crystal; system; theory; cell length a [angstrom]; crystal density [g cm⁻³]; average nearest-neighbor distance [angstrom]; smallest first-neighbour distance of selenium [angstrom]; longest Se bond length in the first coordination shell [angstrom]; strain perpendicular to the (111) plane [%]; observed
sphalerite ZnSe; +1% biaxial strain in the (111) plane; DFT-PBE; 5.764; 5.009; 2.486; 2.486; 2.499; -0.604; "unstrained ZnSe (zinc blende, F-43m): a = 5.667 Å (300 K); unstrained ZnSe (zincblende, F-43m): density = 5.27 g/cm³"